According to EAM (force field), Co3Fe2(10-11) surface in R-3m (film thickness 8.5 Å) (remark: not the ground state) has a surface formation energy of 2.0 J m-2.

According to SevenNet-0 (machine-learned potential), CrV5(10-10) surface in P63/mmc (film thickness 8.5 Å) has a surface formation energy of 2.5 J m-2.

According to LDA, AlPt2Y(10-10) surface in P63/mmc (film thickness 7.5 Å) (remark: doubtful: it includes the strain energy of another functional's geometry) has a surface formation energy of 2.2 J m-2.

At the r2SCAN+D3(BJ)-ATM level, AuLiH2(11-20) surface in R-3m (film thickness 14.1 Å) shows a surface formation energy of 0.5 J m-2.

According to PBEsol, orthorhombic KCNS(010) surface (film thickness 9.9 Å) has a surface formation energy of 0.2 J m-2.

At the MACE-MPA-0 (machine-learned potential) level, the (101) surface of Hf4CoP in P4/mcc (6.1 Å film) shows a surface formation energy of 1.8 J m-2.

At the HSE06 level, ordered Ba0.5Sr0.25Ca0.25(11-20) surface in R3m (film thickness 8.3 Å) (remark: doubtful: it includes the strain energy of another functional's geometry) shows a surface formation energy of 0.3 J m-2.

According to PBEsol, MnP-type nickel germanide(110) surface (film thickness 5.8 Å) has a surface formation energy of 1.8 J m-2.

At the PET-OMat-S (machine-learned potential) level, Zn3CuAu2Sc3(10-10) surface in P-62m (film thickness 12.2 Å) shows a surface formation energy of 1.4 J m-2.

At the PBEsol level, the (10-10) surface of Mn5Co in P-62m (11.1 Å film) (remark: doubtful) shows a surface formation energy of 3.3 J m-2.

According to BEEF-vdW, Al3NiCoRh(110) surface in P4mm (film thickness 8.2 Å) (remark: doubtful: it includes the strain energy of another functional's geometry) has a surface formation energy of 1.8 J m-2.

According to r2SCAN+rVV10, the (001) surface of HfNbSn in I4/mmm (7.6 Å film) (remark: doubtful: it includes the strain energy of another functional's geometry) has a surface formation energy of 1.4 J m-2.